(001)-oriented TlNiO3 surface in Pnma, 5.2-Å-thick slab | HSE | largest spin moment on one atom 0.952 μB
CuAg2TaSSe3 in Cm | r²SCAN | bulk modulus 26 GPa
Hf6MnSn2 in P-62m, neutral Sn vacancy, 27-atom cell, from the pure elements | r²SCAN+rVV10+SOC (remark: doubtful: it includes the strain energy of another functional's geometry) | defect formation energy 3.86 eV
SrNi6P2 in P4/mmm | r²SCAN | lattice constant a 3.816 Å | lattice constant c 8.641 Å
ordered RbAlSe0.5S1.5 in P1 | HSE | theoretical band gap 4.14 eV
Nb2FePtSn2 in I-42d, neutral Nb antisite on the Fe site, supercell size: 24 atoms | MS1 | net spin moment of the cell 2.923 μB | largest spin moment on one atom 1.134 μB
SrCoSeO6 in P312, (11-20) surface, 4.9 Å film | r²SCAN | electron affinity 5.65 eV
CoSn2 in I4/mcm, substitutional Ir impurity at the Co site, sublattice concentration 1/8 | HSE | density of states within about 0.4 eV of the Fermi level 0.308 states/eV per atom
(001)-oriented Ca2MgO3 surface in Immm, 9.8-Å-thick slab | HSE | theoretical smallest direct gap 3.101 eV
SnSb2Te4 in R-3m, Mn substituting for Sn, 1 in 4 | optB88-vdW | net spin moment of the cell 5 μB | largest spin moment on one atom 4.271 μB
Na3BrI2 in Immm | HSE | theoretical smallest direct gap 4.592 eV
TaVMo in Imma | HSE (remark: doubtful: it includes the strain energy of another functional's geometry) | energy of formation -0.20 eV per atom
(110)-oriented Ti3Ir2Pd surface in P4/mmm, 8.1-Å-thick slab | r²SCAN | surface energy 2.06 J/m²
RuPt2Ni2Al5 in P4mm, substitutional Sn impurity at the Al site (site 2 of 5), 10% Sn doping | HISS | density of states within about 0.4 eV of the Fermi level 0.242 states/eV per atom
ThCdNAs in R-3m, substitutional S impurity at the N site, sublattice concentration 1/8 | MS1 (remark: doubtful: it includes the strain energy of another functional's geometry) | substitution energy 0.38 eV
V3Sn in P4/mmm, neutral Sn vacancy, supercell size: 32 atoms | r²SCAN+SOC | density of states within about 0.4 eV of the Fermi level 0.932 states/eV per atom